DFT results

At the HSE06 level, La incorporated on the Pb sublattice in clausthalite (PbSe) shows a minimum La–Se interatomic distance in charge state +1 of 3.00 Å and a La off-site displacement, q = +1 of 0.00 Å.